crystal, symmetry, method, formation energy per atom [eV atom⁻¹]
AcPaNi2Si2, P-3m1, DFT (r2SCAN), -0.70
YNiO₃ (yttrium nickelate), "P6₃cm, #185", r2SCAN+U, -2.38
Al₃AuNiPdZr₃, "P-6, #174", DFT (r2SCAN), -0.73
praseodymium erbium indium telluride Pr₂ErIn₃Te₆, "C2/m, #12", r2SCAN+rVV10, -1.14